| Crystal | Space group | System | Functional | Remark | Result |
|---|---|---|---|---|---|
| orthorhombic MoSTe | Pnma, orthorhombic | nitrogen dopant on a sulfur site (NS), 1 in 8 | r2SCAN+D3(BJ) | - | lattice constant a 13.94 Å; lattice constant b 3.329 Å; lattice constant c 5.683 Å; mean distance from the doped site to its 3 nearest neighbours 1.982 Å; change in volume per atom -0.855 % |
| orthorhombic ZrSnS3Se | Pmn2_1, orthorhombic | indium dopant on a tin site (InSn), 1 in 4 | mBEEF | doubtful: it includes the strain energy of another functional's geometry | substitution energy 0.6 eV |
| InGaF6 | R-3 | (11-20) surface, 5.2 Å film | GAM | doubtful: it includes the strain energy of another functional's geometry | surface energy 0.7 J/m2 |
| rhombohedral HfSeH2 | R-3m, rhombohedral | two-dimensional crystal, 1 layer | PBEsol | doubtful: it includes the strain energy of another functional's geometry | energy of formation -0.8 eV/atom |